[DFT (r2SCAN)] hexagonal BN, pair made of a Si atom occupying a B lattice site and antisite B on the N sublattice, defect charge +1, lattice constants taken from experiment (remark: such values missed their lab check, which had only other elements): B 1s initial-state CLS (binding-energy scale, perfect-crystal reference) of one atom at a distance of 1.1 Å from the defect centre = -1.63 eV, ΔEB(B 1s) relative to the perfect crystal (initial state, mean of 2 atoms 2.3 Å from the defect centre) = -0.49 eV, ΔEB(B 1s) relative to the perfect crystal (initial state, mean of 2 atoms 2.6 Å from the defect centre) = 0.94 eV, initial-state B 1s core-level binding energy shift relative to the pristine crystal, averaged over 2 atoms at 3.0 Å from the defect center (lower value of 2 inequivalent site types at that distance) = 0.88 eV, initial-state B 1s core-level binding energy shift relative to the pristine crystal for an atom 3.0 Å from the defect center (higher value of 2 inequivalent site types at that distance) = 1.72 eV, ΔEB(B 1s) relative to the perfect crystal (initial state, mean of 2 atoms 3.4 Å from the defect centre) = 1.65 eV